First-principles data

the reaction SiH3OH* → SiH3* + OH* on Ru/Si-terminated CsCl-type RuSi(110) by r2SCAN+rVV10//rev-vdW-DF2 (remark: not checked against measurements) -> reaction energy (each species adsorbed separately) 0.80 eV
the gas-phase ligand exchange MoCl5 + SiH2Cl2 → MoHCl4 + SiHCl3 by ωB97M-V//ωB97X-D3(BJ) (ωB97X-V for some structures) (remark: not checked against measurements) -> activation enthalpy at 298 K (from separated reactants, doublet path) 43.8 kJ/mol
α-cristobalite SiO2(101) with 4.9 single silanols per nm², reaction O-AlMe(OiPr)* + H → O-AlMe* + iPrOH (ligand's removal by a hydrogen atom; following O-H* + AlMe2(OiPr) → O-AlMe(OiPr)* + CH4; the grafted Al is bonded to one O and one OH of the surface), 1.63 nm² cell by RPBE//r2SCAN+rVV10 (remark: not checked against measurements) -> adsorption energy before reaction (negative if bound) 0.09 eV, reaction energy (from the separated reactants to the separated products) 0.20 eV, reaction energy (from the separated reactants to the adsorbed products, before desorption) 0.23 eV, desorption energy of the gaseous product -0.03 eV
Al substituting for Ir at the IrAl(110)/Ta-terminated WC-type TaN(0001) coincidence interface, antisite areal density 1/1.14 nm⁻², 9:16 coincidence-site supercell, twisted by 5.9°, with -0.4% and -4.2% strain on TaN by PBEsol (remark: not checked against measurements; an idealized interface, with no sites tried inside the TaN) -> segregation energy from a substitutional site in bulk IrAl (negative if bound) (most stable site) -0.58 eV